First-principles data

At the r²SCAN+U+rVV10 level, TlAgMn2Br6 (C2/c) shows a calculated least direct gap of 3.29 eV and a calculated band gap with spin-orbit coupling of 3.26 eV.